monoclinic Rh₂Zn in No. 8
functional: HSE06
calculated band gap Eg: 0.00 eV

monoclinic Rb₂Sc₂USe₆ in No. 12
functional: r²SCAN+rVV10
calculated band gap Eg: 0.85 eV

triclinic PdPS₄ in No. 2
functional: r²SCAN+rVV10
calculated band gap Eg: 0.00 eV

LiBaCeTe3 in Cmcm
functional: HSE06
calculated band gap Eg: 1.76 eV

C7H3KN2O6 in C2/c
functional: HSE06
calculated band gap Eg: 3.31 eV

rhombohedral TmOCl in No. 166
functional: HSE06
remark: 4f levels left out
calculated band gap Eg: 6.00 eV

CoNpI6 in C2/m
functional: HSE06
calculated band gap Eg: 1.96 eV

monoclinic Ba₂NpF₈ in No. 12
functional: r²SCAN+U
calculated band gap Eg: 2.40 eV